Computed values

| Compound | Case | Method | Remark | Binding energy of the Ru 3d5/2 photoemission line (zero at the Fermi level, calibrated using one measured line) [eV] | ΔBE(Ru 3d5/2) vs. the substrate peak [eV] |
|---|---|---|---|---|---|
| pristine ruthenium (0001) substrate | surface Ru atom (bonded to 9 Ru, and to N of the adsorbate; level with the adsorbate-free surface's top heavy atom; one of 2 alike) beside the adsorbed product of the step SiMe3* → SiMe2* + Me* (earlier: SiMe3(NMe2) dissociates at its bond to NMe2), 0.99 nm⁻² coverage | PBEsol ΔSCF on r2SCAN+rVV10 geometries | its lab check passed, but had no case like this; the product may have lower forms | 279.82 | -0.17 |